DFT results

Calculations on the reaction O-AlEt2* + N2O → O-AlEt(OEt)* + N2 (oxidant's insertion; following O-H* + AlEt3 → O-AlEt2* + C2H6; the grafted Al is bonded to one O and one OH of the surface) on OH-terminated α-cristobalite SiO2(101) with 4.9 OH nm⁻² as single silanols (simulation box cross-sectional area: 1.63 nm2) with transition-state theory on r²SCAN+rVV10 (remark: not checked against measurements) yield a log10(kf/s⁻¹) at 300 °C starting from the adsorbed pre-reaction complex of -0.3 and a log10(kf/s⁻¹) at 400 °C starting from the adsorbed pre-reaction complex of 1.6.